{"compound": "NbIBr3", "space_group": "C2/m", "method": "DFT-r2SCAN", "ΔEf [eV per atom]": -0.96}